rev-vdW-DF2 predicts that the reaction Rh(acac)(CO)2* → Rh(acac)(CO)* + CO* on Rh(211) precovered with 11.2 H per nm² (1.78 nm² cell, acac: acetylacetonate) (remark: this method missed its lab check on clean surfaces' barriers) has a transition-state energy relative to the adsorbed reactant of 0.13 eV, an apparent activation energy relative to the gas-phase reactant of -2.89 eV and a transition-state energy relative to that on the clean surface, both referenced to the gas phase of 1.11 eV.
rev-vdW-DF2 predicts that *CH3CH2I → *CH3CHI + *H on CH2CHCHCH2*-precovered Ru(0001), 2.0 CH2CHCHCH2* nm⁻² (1.02 nm² cell) (remark: this method missed its lab check on clean surfaces' barriers; only an estimate, as no saddle converged; further bonds break past the saddle; the top lies below the separated reactants or products) has a transition-state energy relative to the adsorbed reactant of 0.61 eV.
r2SCAN+rVV10//rev-vdW-DF2 predicts that the reaction Hf(cyclo[CCHCHCHCH])(CH3)2(Cp)* → Hf(CH3)2(Cp)* + cyclo[CCHCHCHCH]* on Hf/N-terminated HfN(100) (remark: the same calculation in rev-vdW-DF2 missed its lab check; a much lower path may exist) has a transition-state energy relative to the adsorbed reactant of 2.56 eV.
r2SCAN+rVV10//rev-vdW-DF2 predicts that dissociation of adsorbed CHCHCH into CHCHC* and H* on Al-terminated NiAl(100) (remark: the same calculation in rev-vdW-DF2 missed its lab check) has a transition-state energy relative to the adsorbed reactant of 2.21 eV.
r2SCAN+rVV10//rev-vdW-DF2 predicts that the reaction Si2H6* → 2 SiH3* on Si-terminated CoSi2(111) precovered with 3.4 acac per nm² (1.49 nm² cell, acac: acetylacetonate) (remark: the same calculation in rev-vdW-DF2 missed its lab check on clean surfaces' barriers; the layer has a lower arrangement that the search missed; the barrier may be too high, as the path starts above the reactants' lowest state; the surface itself rearranges; the layer rearranges into a higher form than its reference, and a lower one may exist; the barrier may be too low, as DFT didn't follow the whole path) has a transition-state energy relative to the adsorbed reactant of 1.83 eV and an apparent activation energy relative to the gas-phase reactant of 1.56 eV.
optB88-vdW//rev-vdW-DF2 predicts that the reaction SiHCl3* → SiHCl2* + Cl* on Si-terminated NiSi2(111) precovered with 8.7 Cl per nm² (1.15 nm² cell) (remark: the same calculation in rev-vdW-DF2 missed its lab check on clean surfaces' barriers; the surface itself rearranges; the barrier may be too high, as the path starts above the reactants' lowest state; the layer rearranges into a higher form than its reference, and a lower one may exist) has a transition-state energy relative to the adsorbed reactant of 2.92 eV.
r2SCAN+rVV10//rev-vdW-DF2 gives the reaction TiCpCl3* → TiCpCl2* + Cl* on Si-terminated C49-TiSi2(021) (axes a < c < b) (remark: the same calculation in rev-vdW-DF2 missed its lab check; an adsorbed state has a lower form, perhaps behind a barrier; DFT didn't follow the whole path) a transition-state energy relative to the adsorbed reactant of 0.20 eV.
r2SCAN+rVV10//rev-vdW-DF2 predicts that the reaction [CH3][N]1[SiH]2[N]([CH3])[C]12[CH3]* → [CH3][N]1[Si]2[N]([CH3])[C]12[CH3]* + H* on Co(0001) (remark: the same calculation in rev-vdW-DF2 missed its lab check; it probably has a faster way to split) has a transition-state energy relative to the adsorbed reactant of 0.04 eV and an apparent activation energy relative to the gas-phase reactant of -3.67 eV.
optB88-vdW//rev-vdW-DF2 gives the reaction Ru(C6H6)(chd)* → Ru(C6H6)* + chd* on Al-terminated RuAl(100) precovered with 16.1 H per nm² (1.61 nm² cell, chd: 1,3-cyclohexadiene) (remark: the same calculation in rev-vdW-DF2 missed its lab check on clean surfaces' barriers; only an estimate, as no saddle converged) a transition-state energy relative to the adsorbed reactant of 2.77 eV and an apparent activation energy relative to the gas-phase reactant of 1.06 eV.
optB88-vdW//rev-vdW-DF2 gives the surface reaction MoOCl3_ads → MoCl3_ads + O_ads on Mo(110) with 14.3 × 10¹⁴ cm⁻² of preadsorbed Al (1.12 nm² cell) (remark: the same calculation in rev-vdW-DF2 missed its lab check on clean surfaces' barriers; it may split as it lands; further bonds break past the saddle) a transition-state energy relative to the adsorbed reactant of 0.25 eV.
r2SCAN+rVV10//rev-vdW-DF2 predicts that the reaction ZrCp2Cl2* → Zr(cyclo[CCHCHCHCH])CpCl2* + H* on Al-terminated D023-ZrAl3(110) (remark: the same calculation in rev-vdW-DF2 missed its lab check) has a transition-state energy relative to the adsorbed reactant of 0.89 eV and an apparent activation energy relative to the gas-phase reactant of -0.15 eV.
RPBE//rev-vdW-DF2 gives loss of CH3 from adsorbed Al(CH3)3, giving Al(CH3)2* and CH3*, on Al-terminated Al3Ti(110) already carrying 3.6 CH3CH(CH3)O per nm² (1.4 nm² cell) (remark: an adsorbed state may be short-lived; the saddle has no imaginary mode on a rigid slab; the layer rearranges into a higher form than its reference, and a lower one may exist; the reactant is unbound in this method, so this means little) a transition-state energy relative to the adsorbed reactant of 1.83 eV.
optB88-vdW//rev-vdW-DF2 predicts that the SiHCl3* → SiHCl2* + Cl* step on a NiSi(111) slab with Ni/Si termination and 1.3 iPr-amd per nm² already adsorbed (1.54 nm² cell, iPr-amd: N,N'-diisopropylacetamidinate) (remark: the same calculation in rev-vdW-DF2 missed its lab check on clean surfaces' barriers; a lower path, on which other bonds change too, may exist) has a transition-state energy relative to the adsorbed reactant of 1.20 eV, an activation barrier for the back reaction starting from separately adsorbed products of 2.48 eV and an apparent activation energy relative to the gas-phase reactant of 0.55 eV.
optB88-vdW//rev-vdW-DF2 gives the reaction Ni(CH2CHCH2)(Cp)* → Ni(CH2CHCH2)* + (Cp)* on Ni-terminated δ-Ni2Si(100) (axes b < a < c) (remark: the same calculation in rev-vdW-DF2 missed its lab check; an adsorbate's ring lies on the surface, and has nearly left its metal; the saddle has no imaginary mode on a rigid slab) a transition-state energy relative to the adsorbed reactant of 0.28 eV.
RPBE//rev-vdW-DF2 gives the surface step AlH(N(CH3)2)* → H* + Al(N(CH3)2)* on Al-terminated Ni2Al3 (10-11) (remark: an earlier saddle may be higher) a transition-state energy relative to the adsorbed reactant of 0.57 eV.
rev-vdW-DF2 gives the reaction C2H5* → C2H4* + H* on Si-terminated Mo5Si3(110) (remark: this method missed its lab check) a transition-state energy relative to the adsorbed reactant of 1.15 eV.
r2SCAN+rVV10//rev-vdW-DF2 predicts that decomposition of surface-bound SiH3OC(CH3)(CHC(CH3)(O)) to adsorbed acetylacetonate and adsorbed SiH3 on platinum (111) (acac: acetylacetonate) (remark: the same calculation in rev-vdW-DF2 missed its lab check; a lower, chelated state may have been missed; the path may rise further; it probably has a faster way to split; only an estimate, as no saddle converged; further bonds break past the saddle) has a transition-state energy relative to the adsorbed reactant of 0.03 eV.
rev-vdW-DF2 gives the dissociation of adsorbed AlH(CH3)2 into adsorbed Al(CH3)2 and H on N(CH3)2-precovered Al/Sc-terminated Al3Sc(111) (4.3 N(CH3)2/nm²) (1.16 nm² cell) (remark: this method missed its lab check on clean surfaces' barriers) a transition-state energy relative to the adsorbed reactant of 0.20 eV and an activation barrier for the back reaction starting from separately adsorbed products of 0.35 eV.
RPBE//rev-vdW-DF2 gives the reaction CH2NH2* → CH2* + NH2* on Al/Cu-terminated η2-CuAl(001) (axes b < c < a) a transition-state energy relative to the adsorbed reactant of 1.55 eV.
r2SCAN+rVV10//rev-vdW-DF2 predicts that the surface step Si3H8* → SiH3SiH2SiH2* + H* on the Si-terminated (011) facet of MnP-structured RhSi (axis convention b < a < c) at 12.6 Si/nm² precoverage (1.58 nm² cell) (remark: the same calculation in rev-vdW-DF2 missed its lab check on clean surfaces' barriers; the search may have missed a lower arrangement of the layer) has a transition-state energy relative to the adsorbed reactant of 0.26 eV, an activation barrier for the back reaction starting from separately adsorbed products of 1.23 eV and an apparent activation energy relative to the gas-phase reactant of -0.30 eV.
RPBE//rev-vdW-DF2 predicts that the reaction H2O2* → 2 OH* on Ir(111) precovered with 2.9 CH2CHCH2 per nm² (1.03 nm² cell) has a transition-state energy relative to the adsorbed reactant of 0.37 eV and an activation barrier for the back reaction starting from separately adsorbed products of 2.50 eV.
r2SCAN+rVV10//rev-vdW-DF2 gives Al(CH3)2Cl* → Al(CH3)Cl* + CH3* on the Al/Rh-terminated RhAl(110) surface with 15.8 preadsorbed Al atoms/nm² (1.01 nm² cell) (remark: the same calculation in rev-vdW-DF2 missed its lab check on clean surfaces' barriers; the surface itself rearranges) a transition-state energy relative to the adsorbed reactant of 0.08 eV, an apparent activation energy relative to the gas-phase reactant of -1.23 eV and a transition-state energy relative to that on the clean surface, both referenced to the gas phase of 0.61 eV.
rev-vdW-DF2 predicts that the reaction Si3H8* → SiH3SiH2SiH2* + H* on Si-terminated tetragonal MoSi2(112) precovered with 14.5 F per nm² (1.24 nm² cell) (remark: this method missed its lab check on clean surfaces' barriers; the surface itself rearranges; the layer rearranges into a lower form than its reference; the layer has a lower arrangement that the search missed; the barrier may be far too high, as the path may not begin at the reactant's lowest pose; counts from the reactant's rearranged layer; the top may be too high, as its layer is in a higher form than the reactant's; may include a further rebuilding of the surface) has a transition-state energy relative to the adsorbed reactant of 1.66 eV.
optB88-vdW//rev-vdW-DF2 gives SiH2I2(ads) → SiHI2(ads) + H(ads) over EtCp-precovered (1.9 per nm²) Co/Si-terminated CoSi(100) (1.56 nm² cell) (remark: the same calculation in rev-vdW-DF2 missed its lab check on clean surfaces' barriers; it may split as it lands) a transition-state energy relative to the adsorbed reactant of 0.24 eV.